First-principles data

According to HSE, a silicon substitutional on antimony (next to 4 In) in As₄Ga₃In₃Sb₂ (Pmm2, #25) (1 in every 4 substituted) has a theoretical gap between filled and empty levels of 0.000 eV.

According to HSE, a neutral selenium-on-bismuth antisite in BiLaSe₄Tl₂ (P2/m, #10) (calculated in a cell of 32 atoms) has a theoretical gap between filled and empty levels of 0.000 eV.

According to LDA, a silicon substitutional on gallium in As₃GaIn₂ (P2₁, #4) (1 in every 4 substituted) has a theoretical gap between filled and empty levels of 0.000 eV.

According to r²SCAN, Tl substituting for Hg in Ag2HgSnS2Te2 (C2) (1 in 4) has a theoretical gap between filled and empty levels of 0.000 eV.

At the GFN1-xTB (tight binding) level, palladium on a lattice site (site 2 of 2) in 4H-Ge (P6₃/mmc, #194) (1 in every 32 substituted) shows a theoretical gap between filled and empty levels of 0.000 eV.

According to rVV10, a phosphorus substitutional on tellurium (next to 5 Pb and 1 Sn) in Pb₆SnTe₇ (R3̄, #148) (1 in every 14 substituted) has a theoretical gap between filled and empty levels of 0.000 eV.

At the GGA-PBEsol level, an antimony substitutional on tin (next to 6 Te) in PbSSn₄Te₄ (I4/mmm, #139) (x_Sb = 25%) shows a theoretical gap between filled and empty levels of 0.000 eV.

According to DD-r2SCANH, a rhodium substitutional on hafnium in HfO₄Si (I4₁/amd, #141) (1 in every 8 substituted) has a theoretical gap between filled and empty levels of 3.153 eV, a net spin moment of the cell of 1 μB and a largest spin moment on one atom of 0.661 μB.

At the LDA level, a zinc substitutional on gallium in Al₄As₂GaSb₃ (R3m, #160) (x_Zn = 25%) shows a theoretical gap between filled and empty levels of 0.000 eV.

At the HLE17 level, Cd₃Hg₃S₄Se₂ (P3m1, #156) shows a theoretical gap between filled and empty levels of 0.613 eV.

According to HSE, neutral lithium at an interstitial site in F₂K₃NaO₆P₂ (P3̄m1, #164) (calculated in a cell of 28 atoms) has a theoretical gap between filled and empty levels of 0.000 eV.

At the HSE level, an yttrium substitutional on niobium in B-Nb₂O₅ (C2/c, #15) (x_Y = 8.33%) shows a theoretical gap between filled and empty levels of 2.082 eV, a net spin moment of the cell of 2 μB and a largest spin moment on one atom of 0.697 μB.

At the HSE level, Ag3SiF7 (Cm) shows a theoretical gap between filled and empty levels of 2.861 eV.

According to rVV10, a neutral S vacancy (site 2 of 6) in Ti2Sn3S6Se4 (P3m1) (45-atom cell) (remark: doubtful: the moment doesn't fit the electron count, so bands are partly filled on this k-mesh) has a theoretical gap between filled and empty levels of 0.000 eV.

According to PBE0, a neutral chlorine vacancy (site 1 of 2) in Ag₂Cl₆PbSn (R3, #146) (calculated in a cell of 30 atoms) has a theoretical gap between filled and empty levels of 1.636 eV, a net spin moment of the cell of 1 μB and a largest spin moment on one atom of 0.124 μB.

According to r²SCAN, a sulfur substitutional on antimony in InSb-I (1 in every 16 substituted) has a theoretical gap between filled and empty levels of 0.000 eV.

At the HSE level, neutral lithium at an interstitial site in Ba₃Fe₂O₉Ti (P3̄m1, #164) (calculated in a cell of 30 atoms) shows a theoretical gap between filled and empty levels of 0.000 eV, a net spin moment of the cell of 17 μB and a largest spin moment on one atom of 3.849 μB.

According to r2SCAN+D3(BJ), a neutral V vacancy in VTe2H (R3m) (28-atom cell) (remark: doubtful: the moment doesn't fit the electron count, so bands are partly filled on this k-mesh) has a theoretical gap between filled and empty levels of 0.000 eV.

According to r²SCAN, a neutral arsenic-on-indium antisite (site 2 of 2) in AsGaInSb (P1, #1) (calculated in a cell of 32 atoms) has a theoretical gap between filled and empty levels of 0.017 eV.

According to HSE, P substituting for O (3-fold site) in Mg2BiAsO6 (Cmcm) (4.17% P) has a theoretical gap between filled and empty levels of 1.957 eV, a net spin moment of the cell of 1 μB and a largest spin moment on one atom of 0.338 μB.

According to r²SCAN, a ruthenium substitutional on antimony (6-fold site) in Sb₄Te₃ (R3̄m, #166) (1 in every 16 substituted) has a theoretical gap between filled and empty levels of 0.000 eV.

At the PBE0 level, a cadmium substitutional on aluminum in Al₂GeO₄ (Ama2, #40) (1 in every 12 substituted) shows a theoretical gap between filled and empty levels of 2.814 eV, a net spin moment of the cell of 1 μB and a largest spin moment on one atom of 0.193 μB.

At the r²SCAN level, a neutral phosphorus vacancy (site 1 of 2) in AsGaInP (P2, #3) (calculated in a cell of 24 atoms) (remark: doubtful: the moment doesn't fit the electron count, so bands are partly filled on this k-mesh) shows a theoretical gap between filled and empty levels of 0.000 eV.

According to r²SCAN, a silver substitutional on ruthenium in FeSi-type RuSi (1 in every 16 substituted) has a theoretical gap between filled and empty levels of 0.000 eV.